Q: What does SCAN give for zinc-blende GaAs (F-43m) (+3% biaxial strain in the (001) plane)?
A: The energy relative to the unstrained cell is 15.15 meV/atom and the mean in-plane stress, positive in tension is 3.401 GPa.

Task: estimate the PBE result for Y2Sc3N5 (R-3m) (-1.5% biaxial strain parallel to (0001)).
Answer: energy relative to the unstrained cell 7.779 meV/atom and mean in-plane stress, positive in tension -6.479 GPa

Q: What does PBEsol give for Hf3ZrO8 (P-42m) (-3.6% biaxial strain parallel to (001))?
A: The energy relative to the unstrained cell is 57.62 meV/atom and the mean in-plane stress, positive in tension is -24.27 GPa.

Q: What does PET-OMat-S (machine-learned potential) give for Mg2CdZnO4 (P3m1) (-1% biaxial strain parallel to (11-20))?
A: The energy relative to the unstrained cell is 1.364 meV/atom and the mean in-plane stress, positive in tension is -1.616 GPa.

Q: What does PBE+D3(BJ) give for SrSnO3 (Imma) (-0.75% biaxial strain parallel to (001))?
A: The energy relative to the unstrained cell is 1.227 meV/atom and the mean in-plane stress, positive in tension is -1.923 GPa.

Task: estimate the WC result for γ-TiCu (P4/nmm) (+0.5% biaxial strain in the (100) plane) (remark: doubtful: it includes the strain energy of another functional's geometry).
Answer: energy relative to the unstrained cell 0.450 meV/atom

Task: estimate the PET-OMat-S (machine-learned potential) result for NaCu3Ru2S6 (C2/m) (applied [100]–[010] shear of +3.38%).
Answer: energy relative to the unstrained cell -0.657 meV/atom and shear stress 0.208 GPa

Q: What does SevenNet-l3i5+D3(BJ) (machine-learned potential) give for beta-Ge3N4 (P63/m) (+3% uniaxial strain along [0001])?
A: The energy relative to the unstrained cell is 10.87 meV/atom and the uniaxial stress, positive in tension is 9.114 GPa.

Task: estimate the PBEsol result for TiW4Ru5 (P4/mmm) (+1.6% biaxial strain parallel to (001)) (remark: doubtful).
Answer: energy relative to the unstrained cell 9.344 meV/atom

Task: estimate the PET-OMat-S (machine-learned potential) result for Ni3In2PBr (R3m) (+1% biaxial strain parallel to (0001)).
Answer: energy relative to the unstrained cell 1.329 meV/atom and mean in-plane stress, positive in tension 1.187 GPa

Q: What does PET-OMat-S (machine-learned potential) give for WMoCo6 (P-6m2) (-0.5% biaxial strain parallel to (0001))?
A: The energy relative to the unstrained cell is 0.924 meV/atom and the mean in-plane stress, positive in tension is -2.616 GPa.

Q: What does rigid-ion Morse (force field) give for n = 2 Ruddlesden–Popper Sr3Ti2O7 (-1% biaxial strain parallel to (001))?
A: The energy relative to the unstrained cell is 1.812 meV/atom and the mean in-plane stress, positive in tension is -2.252 GPa.

Q: What does PET-OMat-S (machine-learned potential) give for NiFe (Pmmn) (-2% biaxial strain parallel to (001))?
A: The energy relative to the unstrained cell is 8.836 meV/atom and the mean in-plane stress, positive in tension is -6.395 GPa.

Task: estimate the PBEsol result for a two-dimensional crystal of WMoSe3Te (uniaxial Δa/a_0 = -0.75%, with a the shortest lattice vector).
Answer: energy relative to the unstrained cell 0.726 meV/atom and uniaxial stress, positive in tension -0.872 N/m

Task: estimate the SevenNet-l3i5 (machine-learned potential) result for PdNi (R-3m) (uniaxial strain ∥ [11-20]: -1%).
Answer: energy relative to the unstrained cell 0.700 meV/atom and uniaxial stress, positive in tension -1.708 GPa

Task: estimate the PET-OMat-S (machine-learned potential) result for Al2PAs (R3m) (uniaxial strain ∥ [1-100]: -1%).
Answer: energy relative to the unstrained cell 0.799 meV/atom and uniaxial stress, positive in tension -1.140 GPa

Task: estimate the PBEsol result for LaYAl2O6 (I-42m) (uniaxial strain ∥ [001]: -0.5%).
Answer: energy relative to the unstrained cell 0.274 meV/atom and uniaxial stress, positive in tension -1.538 GPa

Task: estimate the PBE+D3(BJ) result for In4S3Te3 (Cm) (-3% biaxial strain parallel to (100)).
Answer: energy relative to the unstrained cell 13.66 meV/atom and mean in-plane stress, positive in tension -2.731 GPa

Q: What does r2SCAN+D3(BJ) give for ZrSe3 (P2_1/m) (+2% [010] uniaxial strain, lateral dimensions fixed)?
A: The energy relative to the unstrained cell is 3.720 meV/atom and the uniaxial stress, positive in tension is 2.510 GPa.

Q: What does PET-OMat-S (machine-learned potential) give for Ta7NbC8 (C2/m) (-1% biaxial strain parallel to (001))?
A: The energy relative to the unstrained cell is 3.923 meV/atom and the mean in-plane stress, positive in tension is -5.643 GPa.

Task: estimate the PET-OMat-S (machine-learned potential) result for YScTa2O8 (P2) (+0.75% biaxial strain parallel to (010)).
Answer: energy relative to the unstrained cell 1.326 meV/atom and mean in-plane stress, positive in tension 2.249 GPa

Q: What does MACE-MPA-0 (machine-learned potential) give for PtNiAl2 (P21) (+1.6% biaxial strain in the (010) plane, other dimensions held)?
A: The energy relative to the unstrained cell is 8.061 meV/atom and the mean in-plane stress, positive in tension is 5.643 GPa.

Task: estimate the r2SCAN+D3(BJ) result for W2SSe2Te (Cm) (applied [001]–[010] shear of +3.6%).
Answer: energy relative to the unstrained cell 6.588 meV/atom and shear stress 2.756 GPa

Task: estimate the rev-vdW-DF2 result for SnMoO5 (P21/m) (+1.6% biaxial strain in the (001) plane, other dimensions held).
Answer: energy relative to the unstrained cell 4.987 meV/atom and mean in-plane stress, positive in tension 4.258 GPa

Task: estimate the PET-OMat-S (machine-learned potential) result for SiC7 (P-43m) (+0.8% biaxial strain in the (001) plane).
Answer: energy relative to the unstrained cell 2.006 meV/atom and mean in-plane stress, positive in tension 5.852 GPa

Task: estimate the LDA result for a two-dimensional crystal of WS2 (isotropic in-plane strain of +0.75%).
Answer: energy relative to the unstrained cell 1.623 meV/atom and mean in-plane stress, positive in tension 1.406 N/m

Task: estimate the MS2 result for SnCdSe2 (P4/mmm) (uniaxial strain ∥ [001]: +2.4%).
Answer: energy relative to the unstrained cell 4.605 meV/atom and uniaxial stress, positive in tension 2.482 GPa

Q: What does PET-OMAD-S (machine-learned potential) give for Ga3AlP4 (Amm2) ((001) plane strained biaxially by +2%, remaining dimensions unchanged)?
A: The energy relative to the unstrained cell is 8.686 meV/atom and the mean in-plane stress, positive in tension is 3.299 GPa.

Q: What does EAM (force field) give for Co2PdPtCu4 (P4mm) (+1.5% biaxial strain in the (001) plane)?
A: The energy relative to the unstrained cell is 1.642 meV/atom and the mean in-plane stress, positive in tension is 1.369 GPa.

Q: What does PBE give for calcite-type InBO3 (-1% biaxial strain parallel to (0001))?
A: The energy relative to the unstrained cell is 2.029 meV/atom and the mean in-plane stress, positive in tension is -2.985 GPa.

Task: estimate the SevenNet-0+D3(BJ) (machine-learned potential) result for BiSbTe3 (R3m) (-4.5% [11-20] uniaxial strain, lateral dimensions fixed).
Answer: energy relative to the unstrained cell 13.90 meV/atom and uniaxial stress, positive in tension -3.200 GPa

Task: estimate the PBEsol result for Au2In3Sb (R3m) (-1.5% biaxial strain parallel to (0001)) (remark: doubtful).
Answer: energy relative to the unstrained cell 2.352 meV/atom